DFT results

* ZrTa$_2$C$_3$ in I4/mmm, (001)-oriented surface, thickness t = 6.8 Å: r2SCAN+rVV10 (remark: doubtful) DOS near E$_F$ (about ±0.2 eV) 0.238 states/eV per atom
* LiCaSb in Pnma, neutral vacancy on the Li sublattice, supercell of 24 atoms: BEEF-vdW calculated largest energy gap near the Fermi level 0.662 eV, calculated energy gap between occupied and unoccupied states 0.000 eV
* BiGaTeO$_6$ in P312, Ge replacing Ga, 1/6 substitution: PBEsol substitution energy E$_{sub}$ 1.66 eV
* Zn$_2$Au$_{10}$Ga$_9$Sb$_9$ in P3, far configuration: PBEsol (remark: doubtful: the reference from which the result counts may be unsound) pair binding energy (negative = bound) -0.124 eV